GaSe/MoxW1−xS2 (x = 0.25) bilayer by HSE06 with r²SCAN's spin-orbit shift → calculated bandgap of Mo0.25W0.75S2 2.048 eV, calculated bandgap of GaSe 2.983 eV
bcc K(100)/rock-salt MgO(100) by r²SCAN+rVV10 → shortest interatomic distance across the interface 3.11 Å, dipole-induced potential shift at the interface 0.38 eV